[r²SCAN+rVV10] borophosphosilicate glass (BPSG) with 3 B and 2 P atoms per 14 Si atoms (Si28B6P4O75 cell), reaction Si-O + NH3 → Si-NH2 + H-O of one molecule with one Si-O bond, at one 1.63 Å bond picked for a low transition state, with the attacked Si bonded to 4 O, and the leaving O to 1 P and 1 Si at an angle of 151° to the bond, before the molecule comes (remark: the glass is a bond-switching model): Bader charge on the attacked Si atom = 3.27 e, Bader effective charge of the departing O atom = -1.60 e